CdSbO3 (R3) / PBEsol / elastic stiffness constant C44 28.36 GPa / maximum zone-centre phonon frequency ω_max of the modelled cell 634.5 1/cm / isotropic Poisson ratio (VRH) 0.371
Mo3VTa2 (P4/mmm), (101) facet, t_film = 9.0 Å / HSE06 / average DOS within approximately ±0.2 eV of the Fermi level 0.640 states/eV per atom
NiScP (Pnma) / HSE06 / average DOS within approximately ±0.4 eV of the Fermi level 0.101 states/eV per atom
Ni2AgCuBa2F12 (C2) / PET-OMat-S+D3(BJ) (machine-learned potential) / maximum zone-centre phonon frequency ω_max of the modelled cell 449.8 1/cm
TlLaSSe (R3m), (11-20) facet, t_film = 6.4 Å / HSE06 / average distance from each atom to its closest neighbor 2.808 angstrom / film thickness (nucleus to nucleus) 4.499 angstrom / min. internuclear distance 2.661 angstrom
Hg2SeTe (R3m), Te_Se^{0} defect (site 2 of 2), 32 atoms per supercell, pure elements as reference / TM (remark: doubtful: it includes the strain energy of another functional's geometry) / formation energy 0.0 eV
Ga3RhSr (I4mm), V_Rh^{0} defect, supercell of 25 atoms / LDA / average DOS within approximately ±0.4 eV of the Fermi level 0.529 states/eV per atom
Ni2PdCo (I-4m2), O_i^{0} defect, supercell of 32 atoms / PBEsol / average DOS within approximately ±0.4 eV of the Fermi level 1.265 states/eV per atom / spin polarisation near the Fermi level -63.00 % / maximum atom-resolved spin moment 1.861 μ_B